DFT results

We ran AM05 on Zr2TaNbN4 (P21/m) (2 + 2 superlattice) and found that its formation energy is -1.7 eV/atom. We ran PBE+D3(BJ) on ZrSSe (P3m1, trigonal) and found that its stiffness matrix element C44 is 13.47 GPa. Measurements on AlAs (F-43m) find a bulk modulus of 77 GPa (zincblende). When zinc-blende AlAs (F-43m) is calculated with GGA-PBE, the compression modulus is 67 GPa. When K2Pb2PSb (P3m1, trigonal) is calculated with GGA-PBE, the formation energy is -0.3 eV/atom. When an atomically thin sheet of MnS2 (2L, parallel, top-layer S over bottom-layer Mn) is calculated with PBE+D3(BJ), the magnetization M is 1.0 μB/atom. We ran rev-vdW-DF2 on FeB-type HfSi and found that its mean density of states in a window of roughly ±0.4 eV centred on EF is 0.279 states/eV per atom. We ran GGA-PBEsol on MnCoPt3Ni3 (Pmm2, orthorhombic) (m/n superlattice, m = 1, n = 1) and found that its volumetric mass density is 14.47 g/cc, its ⟨dNN⟩ is 2.554 Å, its lattice parameter a is 3.632 Å, its unit cell dimension b is 3.714 Å, its cell length c is 7.446 Å and its mean separation ⟨d⟩ between manganese and its 12 closest neighbors is 2.625 Å. We ran PBE0 on TiSnO4 (Cmmm) (1 + 1 superlattice) and found that its calculated bandgap is 4.0 eV. We ran GGA-PBE on HfZrAlAsTe2 (P-4m2, tetragonal) (m/n superlattice, m = 2, n = 2) and found that its mean density of states in a window of roughly ±0.4 eV centred on EF is 0.251 states/eV per atom. We ran r²SCAN+SOC on SrNaInHg (P4/nmm) (1 + 1 superlattice) (remark: doubtful: it includes the strain energy of another functional's geometry) and found that its formation energy is -0.4 eV/atom. We ran PBE+D3(BJ) on an atomically thin sheet of In2TeSe (bilayer, one layer rotated by 180°, Se directly above Te) and found that its lattice parameter a is 4.153 Å, its ⟨dNN⟩ is 2.746 Å, its geometric thickness (center to center of the outermost atoms) is 14.83 Å and its vertical separation of the two layer centers is 9.343 Å. We ran LDA on Ti2SeS (Pmc21, orthorhombic) (m/n superlattice, m = 1, n = 1) (remark: doubtful: the average over energy may be far from the value at the Fermi level itself, and can even change the other way) and found that its mean density of states in a window of roughly ±0.4 eV centred on EF is 0.594 states/eV per atom. When an atomically thin sheet of Bi2Se2Te (2L, parallel, top-layer Se over bottom-layer Te) is calculated with LAK, the electron affinity is 4.5 eV. When an atomically thin sheet of MoSeTe (bilayer, one layer rotated by 180°, Te directly above Mo) is calculated with HSE, the calculated bandgap is 1.2 eV. We ran LAK on a sheet of WS2 (two layers, parallel, S over S) and found that its electron affinity is 3.8 eV. When CsSnCl2Br (P4/mmm, tetragonal) is calculated with GGA-PBEsol, the average volume per atom is 35 Å3/atom. When SrCaH4 (P4/mmm, tetragonal) (m/n superlattice, m = 1, n = 1) is calculated with GGA-PBEsol (remark: doubtful), the Voigt–Reuss–Hill shear modulus is 28.39 GPa, the Young's modulus E in the Hill approximation is 69.11 GPa, the Poisson's ratio (Voigt–Reuss–Hill average) is 0.217, the longitudinal wave velocity of the polycrystalline aggregate is 5.587 km s⁻¹, the polycrystalline transverse sound velocity is 3.358 km s⁻¹ and the elastic-constant Debye temperature TD is 453.7 K. We ran r²SCAN on Mg2CdZnS4 (C2/m, monoclinic) and found that its formation energy is -1.2 eV/atom. Experiment gives MnP (Pnma) a = 5.91 Å (oP8, on the paper's own axes) and a density of 5.776 g/cm³ (X-ray). When MnP (Pnma, orthorhombic) is calculated with GGA-PBEsol, the lattice parameter a is 5.141 Å, the unit cell dimension b is 3.079 Å, the cell length c is 5.794 Å, the volumetric mass density is 6.221 g/cc, the ⟨dNN⟩ is 2.242 Å and the mean separation ⟨d⟩ between phosphorus and its 8 closest neighbors is 2.372 Å. When TaWN (R3m) (1 + 1 superlattice) is calculated with GGA-PBEsol, the mean density of states in a window of roughly ±0.4 eV centred on EF is 0.475 states/eV per atom. We ran PET-OMat-S (machine-learned potential) on Re6GaIr (P4/mmm, tetragonal) (m/n superlattice, m = 1, n = 1) and found that its compression modulus is 291 GPa. When PdRuFe4 (Cmmm, orthorhombic) (m/n superlattice, m = 1, n = 1) is calculated with revTPSS, the magnetization M is 1.9 μB/atom. We ran LDA on BaSrTiSnO6 (P4mm, tetragonal) (m/n superlattice, m = 1, n = 1) and found that its formation energy is -3.1 eV/atom. When SnP (P-3m1, trigonal) is calculated with LDA (remark: doubtful: it includes the strain energy of another functional's geometry), the formation energy is 0.0 eV/atom.